Calculated properties

Formula  Case  Theory  Lowest thermodynamically stable charge state [e]
monoclinic zirconium(IV) oxide  Zr-site Ir  HSE06  -3